First-principles data

1. Fe2SrBa3Se9 [P3m1], under 6 GPa: GGA-PBEsol (remark: not the ground state) electronic DOS in a window of about ±0.4 eV centered on the Fermi energy 0.760 states/eV per atom, spin polarization ratio near the Fermi energy -11.41 %, maximum local spin moment 1.945 μ_B